DFT results

MgSiO3 in non-crystalline form, one Ne atom, lowest-energy interstitial site of one cell, centre 2.62 Å from the nearest pristine host atom, shortest contact with the host Ne···O 2.71 Å by rev-vdW-DF2 on r2SCAN+rVV10 geometries (remark: not checked against measurements; a learned potential made the glass) -> E_sol (vs. free gas, < 0 if bound) 0.11 eV
AlRu (Pm-3m, #221), cleavage along a (110) plane doped with Al at Ru sites, Al coverage 1.99 nm⁻², or 1 per 4 primitive cells of the plane, charge-neutral cell, cleaved across a 2.11 Å interplanar gap, both faces terminated by Ru and Al by RPBE on rescaled r2SCAN geometries (remark: not checked against measurements; may be of another magnetic state) -> change in relaxed cleavage energy per aluminum atom (energy of segregation from the crystal to the cleaved surface, negative means embrittlement) -0.95 eV, relative change in relaxed cleavage energy compared with the pristine crystal -7.2 %, relaxed work of separation W_sep (both surfaces combined) 3.83 J/m^2